Calculated properties

Zr3GeO8 (Amm2) was studied in PBEsol, where its lowest optical phonon at the zone centre (negative if imaginary) equals 24.69 cm⁻¹. Within PBE+D3(BJ), AlB3As4 (Imm2) is found to have a calculated band gap of 0.40 eV. Within r²SCAN, Sn2ZrTiO6 (Pmm2) is found to have an energy of formation of -2.56 eV/atom. Within PBEsol, Pt3Ge (C2/m) (at p = 12 GPa) is found to have a volume of 14.3 Å³/atom. CrTiNbN3 (P3m1) was studied in PBE, where its lattice constant a equals 3.030 Å, its lattice constant c equals 14.70 Å, its density equals 6.672 g/cm³, its mean distance to the nearest neighbour equals 2.116 Å, its shortest distance from Cr to its first shell of neighbours equals 2.064 Å and its longest distance from Cr to its first shell of neighbours equals 2.110 Å. GaAlAs2 (P-4m2) (on the lattice of GaAlP2) was studied in LDA, where its mean distance to the nearest neighbour equals 2.347 Å and its mean distance from the As site to its 4 nearest neighbours equals 2.347 Å. Ti2N (P-3m1) was studied in PBEsol (remark: doubtful: the cell is unstable against strain in DFT), where its elastic constant C11 equals 379.8 GPa, its elastic constant C12 equals 74.10 GPa, its elastic constant C13 equals 81.04 GPa, its elastic constant C33 equals 372.9 GPa and its elastic constant C44 equals -57.02 GPa. Within PBE, CdZn2S3 (I-4m2) (+1% equibiaxial strain in (001)) is found to have a lattice constant a of 3.988 Å, a lattice constant c of 16.76 Å, a density of 4.228 g/cm³, a mean distance to the nearest neighbour of 2.408 Å, a shortest distance from Zn to its first shell of neighbours of 2.379 Å and a longest distance from Zn to its first shell of neighbours of 2.384 Å. Sr2TiTaO6 (P4/mmm) was studied in PBEsol, where its density equals 6.655 g/cm³, its mean distance to the nearest neighbour equals 2.146 Å, its lattice constant a equals 5.603 Å, its lattice constant c equals 3.974 Å and its mean distance from the Ta site to its 6 nearest neighbours equals 1.984 Å. Within PBE, AgCuAl2 (R3m) (+2% equibiaxial strain in (11-20)) (remark: doubtful) is found to have a mean Fermi velocity of 8.102 10⁵ m/s. CdSnO2 (P4mm) was studied in LDA, where its volume equals 16.1 Å³/atom. Within MACE-MPA-0 (machine-learned potential), Ir4SiGe (P-6m2) is found to have an elastic constant C11 of 351.9 GPa, an elastic constant C12 of 447.8 GPa, an elastic constant C13 of 235.7 GPa, an elastic constant C33 of 391.8 GPa and an elastic constant C44 of 54.33 GPa.